Calculated properties

LiAl in Pm-3m by r²SCAN => shear modulus 27 GPa, Young's modulus 67 GPa
Pd7Zn in Fm-3m by r²SCAN => shear modulus 51 GPa, Young's modulus 139 GPa